DFT results

EV93 predicts that the (110) surface of tetragonal Cd1 Hg1 Te2 [#122] (t_film = 11.5 Å) has an E_vac − E_CBM of 3.70 eV.
DFT (LDA) gives the (11-20) surface of rhombohedral La1 Na1 Se2 [#166] (t_film = 13.0 Å) an E_vac − E_CBM of 2.94 eV.
SOGGA gives the (100) surface of CdGe2O5 [P-1] (9.7 Å film) an E_vac − E_CBM of 5.00 eV.
HISS+SOC predicts that the (110) surface of cubic Au1 Ge1 La1 Sr1 [#216] (t_film = 5.3 Å) has an E_vac − E_CBM of 2.49 eV.